Simulation summary

Ru(CO)$_4$ on Al-terminated RuAl(100) with 7.4 preadsorbed CO per nm², surface cell area 1.07 nm² by RPBE//rev-vdW-DF2 (remark: a rough estimate, and no saddle) -> adlayer penetration energy, referenced to the gas-phase molecule 0.91 eV
H$_2$ adsorbed on the I-precovered (6.0 nm⁻²), Al/Sc-terminated Al$_3$Sc(111) surface, surface cell area 1.16 nm² by rev-vdW-DF2 (remark: a rough estimate, and no saddle) -> adlayer penetration energy, referenced to the gas-phase molecule 0.29 eV